Calculated properties

Formula; Space group; Case; Theory; Remark; Result; measured
ScAlCr2O6; R3; T = 300 K; r2SCAN+U; -; "lattice thermal conductivity 21 W/(m K); isotopically pure lattice thermal conductivity 21 W/(m K); lattice thermal conductivity in 100 nm grains 11 W/(m K); lattice thermal diffusivity 7.1 mm²/s; isochoric heat capacity 2.96 MJ/(m³ K); heat capacity weighted anharmonic linewidth percent of frequency 0.84"; -
SrMg2MoN4; Pmn2_1; -; DFT (r2SCAN); -; "strongest infrared line 734 cm-1; strongest infrared line's intensity 2235 km/mol; total infrared intensity 8464 km/mol; highest polar longitudinal frequency 905 cm-1"; -
CuAu-ordered GaAs0.5P0.5; P-4m2; T = 300 K; DFT (r2SCAN); -; "lattice thermal conductivity 45 W/(m K); isotopically pure lattice thermal conductivity 46 W/(m K); lattice thermal conductivity in 100 nm grains 14 W/(m K); lattice thermal diffusivity 26 mm²/s; isochoric heat capacity 1.74 MJ/(m³ K); heat capacity weighted anharmonic linewidth percent of frequency 0.53"; GaAs0.5P0.5 (alloy, F-43m): thermal conductivity = 0.14 W/(cm K) (polycrystal, 273 K, Te-, Se- or Si-doped, n = 2-4e18 cm-3)
TlBaVO4; Pnma; -; DFT (r2SCAN); has imaginary modes; "most imaginary phonon frequency -21 cm-1; highest phonon frequency 879 cm-1; highest longitudinal phonon frequency at gamma 879 cm-1"; -
BaAg2Sn; R-3m; Sn 3d XPS peak, reference: white tin, in space group 141; DFT (r2SCAN); -; "binding energy from the Fermi level 484.78 eV; binding energy shift -0.12 eV; initial state part of the shift -0.24 eV; screening part of the shift 0.12 eV"; -
Mg2ZrSnO6; R3; hole-type charge carriers; HSE06+SOC; -; "highest power factor over relaxation time (300 K) 30 ×10¹⁰ W/(m K² s); highest power factor over relaxation time (600 K) 32 ×10¹⁰ W/(m K² s); highest power factor over relaxation time (900 K) 32 ×10¹⁰ W/(m K² s)"; -
triplite LiCu(SO4)F; -; -; r2SCAN and HSE06; -; highest polar longitudinal frequency 1257 cm-1; -
ZnAl2Se4; I-4; at 600 K; DFT (r2SCAN); -; "frequency below which heat is carried in 100 nm grains (50%) 52 cm-1; frequency below which heat is carried in 100 nm grains (90%) 104 cm-1"; -
Ba2SrSeO6; Fm-3m; -; DFT (r2SCAN); -; volume 15 Å³/atom; -
ordered Hg0.25Cd0.75Te; P-4m2; -; r2SCAN and r2SCAN+rVV10; -; "largest Pockels coefficient 10.3 pm/V; largest n3r 266 pm/V; largest n3r over the permittivity along the field 20.4 pm/V"; -
Cd3ZnO4; Pmn21; -; DFT (r2SCAN); -; "energy above hull 62 meV/atom; cohesive energy 3.30 eV/atom; density 6.45 g/cm³"; -
Sr2SnSe3; C2/c; -; r2SCAN and r2SCAN+rVV10; -; static dielectric constant 48; -